- [TiO(C5H7O2)2(H2O)]⁰(aq), distorted octahedral, singlet, ligand bound by 4 carbonyl O; ligand, in any protonation state: acetylacetonate: B3LYP-D4/C-PCM with no outer waters length of the Ti–O bond to the ligand's carbonyl group 2.007 Å, Ti–oxo bond length 1.649 Å, length of the Ti–O(aqua) bond 2.739 Å